TlGa2(BO3)3 (P-3c1) was studied in r2SCAN+rVV10, where its electron density-of-states effective mass equals 0.76 m_0, its hole density-of-states effective mass equals 10.32 m_0, its smallest vertical gap to the next band up among states near the conduction band edge equals 0.00 eV, its lightest principal electron mass equals 0.53 m_0, its largest principal value of the conduction-band effective mass tensor equals 1.79 m_0 and its abs(Ec↑ − Ec↓) equals 0.00 eV.
Within DFT (r2SCAN), PtCu3 (I4132) is found to have a total magnetic moment per atom of 0.00 μB/atom.
The point defect H_i in GaAl2As3 (P3m1) was studied in r2SCAN+rVV10, where its H binding energy (one added atom) equals -1.94 eV, its ΔV_rel(H_i) equals 12.3 Å³ and its difference in total cell magnetic moment (with minus without one interstitial H atom) equals 0.00 Bohr magnetons.
the TaNi4Be(01-12) surface (R3m) (spin polarization neglected) was studied in DFT (r2SCAN), where its surface energy equals 2.59 J/m2.
Within optB86b-vdW, Li6MgTe4 (P42/nmc) is found to have a volume per atom of 25.3 Å³/atom.
the delafossite AgRhO2(01-12) surface was studied in RPBE, where its hydrogen adsorption energy calculated with the RPBE functional equals -0.16 eV.
Within hybrid DFT (HSE06), pyrochlore Hg2Ta2O7 is found to have a calculated Eg^dir of 2.74 eV.
hafnium pyrovanadate (HfV2O7) (Pa-3) was studied in hybrid DFT (HSE06), where its calculated energy gap equals 4.14 eV.
BaSiO3 (P212121) was studied in hybrid DFT (HSE06), where its E_form equals -3.09 eV/atom. In the lab, it shows a formation enthalpy of -1623.6 kJ/mol (298 K).
Within PBE0, Cs2AcF5 (Cmcm) is found to have an E_form of -3.54 eV/atom.
MgAl6SiAs8 (P-42m) was studied in the study of doping limits (r2SCAN, against HSE06's band edges), where its n-type pinning energy below the CBM equals 0.66 eV, its p-type dopability limit above the valence band edge equals 0.83 eV and its lesser of the p-type doping limit above EV and the n-type doping limit below EC equals 0.66 eV.
Within DFT (r2SCAN), the (121) surface of Be2SnSiAs4 (I-4) is found to have a surface energy of 0.92 J/m2.